{"formula": "PbMn₂YSi", "sg": "I4mm", "xc": "MACE-MPA-0 (machine-learned potential)", "remark": "not the ground state", "bulk modulus [GPa]": 62}